DFT results

HSE run on BaInH5 (Pna21) finished: E_f = -0.17 eV atom⁻¹